crystal & symmetry & system & method & remark & result \\
\hline
ZrHfO₄ & #7 & Al atom occupying a Hf lattice site (Al_Hf), net spin 2 μB at charge +1 and 1 μB at charge 0 & r2SCAN & the same atoms are lower as another defect; one charge would lose its carrier to a band; the host also self-traps holes; such energies were too low in their lab check & vertical photoionization energy (hole release from charge +1) 0.95 eV \\
bixbyite In₂O₃ & - & Hf-vacancy pair (Hf_In–V_O), on the In site with 6 O neighbours at a mean 2.19 Å, net spin 1 μB at charge +2 and 0 μB at charge +1 & DD-r²SCAN & the pair isn't bound at some charges; such values missed their lab check & vertical photoionization energy (electron release from charge +1) 1.47 eV \\